First-principles data

Formula	Symmetry	System	Functional	Remark	Voronoi atomic spin population ρ [electrons]
diamond cubic Si	Fd-3m	Au on Si's site, charge +1, spin 1, about Cs symmetry, nucleus: Si with 3 Si at 2.34 to 2.35 Å and 1 Au at 2.44 Å, 2.44 Å from the atom with the most spin	r2SCAN on HSE06 geometries	the ground state is unsure	0.262